Co3NbO8 (space group Cc) by HSE06 -> computed band-gap energy 2.23 eV
Y2MnRh4Ge3 (space group P-4m2) by r2SCAN -> computed band-gap energy 0.00 eV
FePtAs6 (space group C2/m) by r2SCAN -> computed band-gap energy 0.09 eV
Tl2Cu2SeS3 (space group C2) by HSE06 -> computed band-gap energy 0.00 eV